Calculated properties

DFT (PBEsol) gives hexagonal Hf<sub>4</sub>InGaC<sub>2</sub> (P-6m2, no. 187) a shear modulus of 103 GPa and a Young's modulus E of 250 GPa. r2SCAN+rVV10 gives cubic Zn<sub>4</sub>Te<sub>3</sub>Se (P-43m, no. 215) a shear modulus of 26 GPa and a Young's modulus E of 68 GPa.